DFT results

## BiSF (space group P6_3mc), at the lattice parameters of BiSeF
optB88-vdW results
elastic tensor component C33: 9.57 GPa
elastic tensor component C44: 6.84 GPa
Poisson's ratio νH in the Hill approximation: 0.274
longitudinal wave speed cL in a polycrystal: 2.404 km s⁻¹
polycrystalline transverse sound velocity: 1.342 km s⁻¹
Debye characteristic temperature from elastic data: 153.5 K

## Ta3WTi2C6 (space group P-3m1)
HSE06 results
elastic tensor component C33: 604.4 GPa
elastic tensor component C44: 245.3 GPa
Poisson's ratio νH in the Hill approximation: 0.220
longitudinal wave speed cL in a polycrystal: 7.362 km s⁻¹
polycrystalline transverse sound velocity: 4.411 km s⁻¹
Debye characteristic temperature from elastic data: 662.6 K

## ZrTaAl (space group P6_3/mmc)
r2SCAN results
elastic tensor component C33: 325.2 GPa
elastic tensor component C44: 63.50 GPa
Poisson's ratio νH in the Hill approximation: 0.274
longitudinal wave speed cL in a polycrystal: 5.254 km s⁻¹
polycrystalline transverse sound velocity: 2.930 km s⁻¹
Debye characteristic temperature from elastic data: 366.5 K

## Lu3C2 (space group P-3m1), at the lattice parameters of Sc3C2
PBEsol results
elastic tensor component C33: 144.7 GPa
elastic tensor component C44: 22.09 GPa
Poisson's ratio νH in the Hill approximation: 0.332
longitudinal wave speed cL in a polycrystal: 3.780 km s⁻¹
polycrystalline transverse sound velocity: 1.896 km s⁻¹
Debye characteristic temperature from elastic data: 250.9 K